* alpha-As2Se3, Zn_As, occupying 4e with 3 Se neighbours at an average 2.42 Å: HSE06 (remark: this charge state isn't settled) minimum Zn–Se interatomic distance in charge state +3 2.48 Å, zinc displacement from the lattice site in the +3 charge state 2.35 Å, minimum Zn–Se interatomic distance in charge state +1 2.37 Å, zinc displacement from the lattice site in the +1 charge state 1.26 Å, minimum Zn–Se interatomic distance in charge state -1 2.41 Å, zinc displacement from the lattice site in the -1 charge state 0.57 Å